Computed values

| Compound | Space group | Method | Result |
|---|---|---|---|
| Ba2As2TeO9 | P-1 | DFT (r2SCAN) | calculated energy gap 4.28 eV |
| Cs3Na3MgBr8 | R-3m | r2SCAN+rVV10 | ΔE(VB1–VB2) 0.00 eV |